DFT results

As2 Bi1 Mg3 P1 [P-6m2]
functional: DFT-LDA
heat of formation: -0.16 eV/atom

PbSnO3 [P4mm]
functional: GGA-PBEsol
heat of formation: -1.48 eV/atom

B1 In1 N4 Sc2 [R-3m]
functional: PET-OMAD-S (machine-learned potential)
heat of formation: -0.58 eV/atom

PbCaZrSnO6 [F-43m]
functional: GGA-PBEsol
heat of formation: -2.38 eV/atom

Cd1 Mn1 Se3 Zn1 [Imm2]
functional: DFT-LDA
remark: not the ground state
heat of formation: -0.35 eV/atom

Ga4 Ge1 Te8 [C2/m]
functional: PBE+D3(BJ)
heat of formation: -0.07 eV/atom

Au1 Pt1 Si2 [P2₁/m]
functional: GGA-PBE
heat of formation: -0.25 eV/atom

Al1 B2 N4 Sc1 [R3m]
functional: vdW-DF-C09
remark: doubtful: it includes the strain energy of another functional's geometry
heat of formation: -1.22 eV/atom

Ge1 Ni4 Si1 [P-6m2]
functional: optB86b-vdW
remark: doubtful: it includes the strain energy of another functional's geometry
heat of formation: -0.39 eV/atom

Hf2 I1 P1 Sn2 [P4mm]
functional: PET-OMat-S (machine-learned potential)
heat of formation: -0.28 eV/atom

F4 In1 K1 [I-4m2]
functional: GGA-PBEsol
heat of formation: -2.49 eV/atom

Sc2BiAlO6 [R3]
functional: GGA-PBE
remark: doubtful: it includes the strain energy of another functional's geometry
heat of formation: -2.70 eV/atom

O8 Si3 Sn1 [P3m1]
functional: revTPSS
remark: doubtful: it includes the strain energy of another functional's geometry
heat of formation: -2.37 eV/atom

Ni2 Sr1 Ti1 Zn1 [Amm2]
functional: PET-OMat-S (machine-learned potential)
heat of formation: -0.03 eV/atom

B1 In1 N2 [R3m]
functional: PET-OMAD-S (machine-learned potential)
heat of formation: 0.04 eV/atom

Ir1 Ni6 Pt1 Si8 [Pm]
functional: DFT-LDA
remark: doubtful: it includes the strain energy of another functional's geometry
heat of formation: -0.63 eV/atom

C4 Ge2 Nb3 Sn3 [P3m1]
functional: DFT-LDA
remark: doubtful: it includes the strain energy of another functional's geometry
heat of formation: 0.49 eV/atom

In1 N2 Sc1 [P4/mmm]
functional: WC
heat of formation: -0.90 eV/atom

S1 Si1 Zr1 [P4/nmm]
functional: DFT-LDA
heat of formation: -1.45 eV/atom

As5 Ga1 In4 [Imm2]
functional: r2SCAN meta-GGA
heat of formation: -0.40 eV/atom

Ga1 Nb1 S4 [P2/m]
functional: DFT-LDA
remark: doubtful: it includes the strain energy of another functional's geometry
heat of formation: -0.81 eV/atom

Mg1 O2 Sn1 [P4mm]
functional: DFT-LDA
remark: doubtful: it includes the strain energy of another functional's geometry
heat of formation: -1.99 eV/atom

Ca2 Nb1 Ni1 O6 [P2₁/m]
functional: PBE+U
heat of formation: -2.72 eV/atom

In2GaAlAs4 [Cm]
functional: r²SCAN+D3(BJ)
remark: doubtful: it includes the strain energy of another functional's geometry
heat of formation: -0.44 eV/atom